Q: What does r2SCAN on r2SCAN+rVV10 geometries give for the adsorbed product of the step N-H* + HfCl4 → N-HfCl3* + HCl on α-cristobalite SiO2(101) with 4.9 NH2 per nm² (coverage 0.61 per nm²) (remark: one of several forms of this termination; the surface is metastable, as it has a lower form; the product may have lower forms)?
A: The adsorption-induced vacuum level shift ΔE_vac (relative to the surface without adsorbate) is 1.56 eV.